First-principles data

vdW-DF gives the (11-20) face of Hf2NiCu3Al2 (P3m1) (6.2-Å-thick slab) (remark: doubtful: it includes the strain energy of another functional's geometry) a γ_surf of 1.88 J m⁻².
DFT-r2SCAN gives the (001) face of palladium diselenide (PdSe2) (Pa-3) (6.2-Å-thick slab) a VBM depth below vacuum of 5.27 eV.
r2SCAN+D3(BJ)-ATM gives the (10-11) face of hcp ruthenium metal (P63/mmc) (10.2-Å-thick slab) an electron work function of 4.96 eV. As measured, Ru (hexagonal close packed, P63/mmc) has a work function of 4.71 eV.
DFT (LDA) predicts that the (110) surface of Mg4Au3Ga (P4/mmm) (11.6 Å film) has a density of states N(E) averaged over approximately E_F ± 0.2 eV of 0.361 states/eV per atom.
rev-vdW-DF2 gives the point defect V(W)[0] (site 2 of 2) in TaW2MoSe8 (Cm) (supercell of 24 atoms) a density of states N(E) averaged over approximately E_F ± 0.4 eV of 0.252 states/eV per atom.
optPBE-vdW predicts that Ni6Zn2C (P4/mmm) has a density of states N(E) averaged over approximately E_F ± 0.4 eV of 0.603 states/eV per atom.
DFT-r2SCAN predicts that the point defect Mn(Ta) in TaNbWMo (Cmm2) (1 out of 9) has a unit cell dimension a of 3.211 Å, a cell parameter along the b axis of 4.558 Å, a unit cell dimension c of 9.042 Å, a ⟨d⟩ from the doped site to its 8 NNs of 2.719 Å and a volumetric strain based on volume per atom of -1.053 %.
r2SCAN+D3(BJ) predicts that a nanosheet of TiMo2S5Se (Cm) (2 monolayers) (remark: doubtful) has an electron affinity of 5.97 eV.